{"formula": "Zr6AlSi", "sg": "P-6m2", "xc": "PBEsol", "density of states within about 0.2 eV of the Fermi level [states/eV per atom]": 0.655}
{"formula": "α-zinc pyrovanadate", "sg": "C2/c", "xc": "PBEsol", "remark": "doubtful", "mean electron mass [m_e]": 2.50}